Simulation summary

- baddeleyite (zirconium oxide), (Si_Zr + Nb_Zr) complex, charge 0, spin 1/2, about C1 symmetry, nucleus: Nb with 7 O at 2.00 to 2.51 Å, part of the defect and with the most spin: DD-PBE0 on HSE06 geometries (remark: not checked against measurements) quadrupole coupling eQVzz/h of ⁹³Nb 101 MHz